| compound | case | theory | remark | shift of the vacuum level by the adsorbate (relative to the adsorbate-free surface) [eV] |
|---|---|---|---|---|
| hydroxylated α-Al₂O₃(0001) (15.3 bridging OH/nm²) | intact adsorbed GaEt3, adsorption density 0.73 nm⁻² | r2SCAN on r2SCAN+rVV10 geometries | - | 0.54 |
| (101) face of alpha-cristobalite SiO₂ carrying 4.9 hydroxyls per square nanometre as single silanols | adsorbed product of the step O-Hf(C5H5)(NMe2)(OH)* + H2O → O-Hf(C5H5)(OH)2* + HNMe2 (earlier: HfCp(NMe2)3 binds at O-H and loses NMe2 as HNMe2, then H2O replaces the grafted group's NMe2 with OH, releasing HNMe2), adsorption density 0.61 nm⁻² | r2SCAN on r2SCAN+rVV10 geometries | the product may have lower forms | -0.44 |
| amorphous Si3N4 with 4.3 NH2 and 4.3 NH per nm² | reacted InMe3 (split into C2H6In (on N) and CH3 (on Si)), coverage 0.86 per nm² | r2SCAN on r2SCAN+rVV10 geometries | one small patch, and a learned potential made the glass; the surface is metastable, as it has a lower form; other products may be lower | -0.02 |
| hydroxylated (1̄11) surface of monoclinic HfO₂ with 2.3 terminal and 2.3 bridging OH groups per nm² | adsorbed product of the step O-Hf(C5H5)(NMe2)2* + O3 → O-Hf(NMe2)2(C5H5O3)* (earlier: HfCp(NMe2)3 binds at O-H and loses NMe2 as HNMe2), adsorption density 0.76 nm⁻² | r2SCAN on r2SCAN+rVV10 geometries | the product may have lower forms | 0.24 |
| H-terminated Si(111) (one H per top-layer Si atom) | reacted acetylacetone (enol) (turned into C5H9O2 (with H from the slab, on Si)), adsorption density 0.87 nm⁻² | r2SCAN on r2SCAN+rVV10 geometries | other products may be lower | -0.10 |
| amorphous InGaZnO4 with 6.9 OH per nm² | adsorbed product of the step O-GaMe2* + H2O → O-GaMe(OH)* + CH4 (earlier: GaMe3 binds at O-H and loses Me as CH4), coverage 0.86 per nm² | r2SCAN on r2SCAN+rVV10 geometries | one small patch, and a learned potential made the glass; the surface is metastable, as it has a lower form; the product may have lower forms | -0.31 |